Task: estimate the r2SCAN on r2SCAN+rVV10 geometries result for a surface Co atom (bonded to 9 Co, and to S of the adsorbate; 0.1 Å above the adsorbate-free surface's top heavy atom) beside reacted H2S (split into S (on Co) and 2 × H (on Co)) on Co(0001) (clean surface) (1.19 nm⁻² coverage) (remark: other products may be lower).
Answer: Bader charge of Co (ground state) 0.09 e, Bader charge of Co (with the core hole, counting its charge) -0.04 e, local spin moment of Co (ground state) 1.71 μB and local spin moment of Co (with the core hole) 0.40 μB